Calculated properties

Formula & Case & Functional & Effective coordination number of Gd & Mean bond length of Gd [Å] & Effective coordination number of Hf & Mean bond length of Hf [Å] & Effective coordination number of O & Mean bond length of O [Å] \\
\hline
Gd-doped polar orthorhombic HfO$_2$ (Pca2₁) with Gd on 6.25% of cation sites and charge-compensating vacancies on 1.56% of O sites & ε$_{xx}$ = ε$_{yy}$ = -3% referred to the polar phase's (001) plane, this phase's own lowest-energy orientation, one SQS realization, Hf$_{30}$Gd$_2$O$_{63}$ & r²SCAN+rVV10 & 6.3 & 2.281 & 6.7 & 2.120 & 3.4 & 2.124 \\